Computed values

Q: What does DFT (PBEsol) give for orthorhombic Ag1 Sr1 Te3 Y1 (space group Cmcm, No. 63) (remark: doubtful)?
A: The ε(0) is 19.1.

Task: estimate the DFT (PBEsol) result for HfGeO4 (space group P-421m) (remark: doubtful: two programs disagree under PBEsol).
Answer: ε(0) 26.5

Task: estimate the DFT (PBEsol) result for cubic F6 K2 Mg1 Zn1 (space group Fm-3m, No. 225).
Answer: ε(0) 8.1

Task: estimate the DFT (PBEsol) result for rhombohedral Ag1 Br6 Na2 Y1 (space group R3, No. 146).
Answer: ε(0) 7.0